atomic H adsorbed on bare Ir(111), coverage 0.98 per nm²
functional: RPBE
minimum H-Ir distance between adsorbate H and surface Ir: 1.60 Å